Q: What does HSEsol give for SmNbO4 [C2/c]?
A: The formation energy is -3.35 eV per atom.

Measurements on WCl4 (C2/m) find a formation enthalpy of -443 kJ/mol, or -0.918 eV/atom (298 K).
Task: estimate the PBE+U result for tungsten tetrachloride [C2/m, monoclinic].
Answer: formation energy -1.13 eV per atom

Experimentally, CsNO3 (P31) has a formation enthalpy of -506 kJ/mol (298 K).
Q: What does BEEF-vdW, with its ensemble's spread give for CsNO3 [P31]?
A: The formation energy is -1.02 eV per atom.

As measured, PdS (P42/m) has a formation enthalpy of -75 kJ/mol.
Q: What does PET-OMat (a learned potential that was trained on PBE), at its own relaxed structure and not DFT's give for tetragonal palladium sulfide?
A: The formation energy is -0.37 eV per atom.